Compound, Method, Remark, "Electronic energy change of the reaction, ΔE [eV]", ΔG at 200 °C with each gas at 1 bar [eV], ΔG at 300 °C with each gas at 1 bar [eV], ΔG at 400 °C with each gas at 1 bar [eV]
overall reaction MoBr₄(g) + (4/3) Si₃H₈(g) = MoSi₂(s) + 2 SiBr₂(g) + (16/3) H₂(g), rev-vdW-DF2, "this method missed its lab check, putting depositions too far uphill", -1.64, -4.44, -4.96, -5.48